Computed values

formula; system; functional; remark; ΔG‡(25 °C, largest rise from reactants or any earlier minimum) [kJ mol⁻¹]; log10 of the pseudo-first-order Eyring rate constant per bond in s⁻¹ at 25 °C in pure water
the aqueous cleavage of the Si-O bond of Si(OH)3-OC2H5 (a cluster model of deposited SiO2) by water; 3 further explicit waters, in pure water, associative path; PBE0-D3(BJ)/SMD//B3LYP-D4; this method missed its lab check; 89.7; -2.9